Computed values

Ba2SnTiO6 (space group P4/mmm), at 8 GPa / rigid-ion Morse (force field) / V/N 12.8 Å^3/atom
InGa4Al3Sb8 (space group R3m, No. 160) / PBE+D4 (remark: doubtful: the gap is so narrow that the bands may be crossed or inverted) / calculated min. direct gap 0.035 eV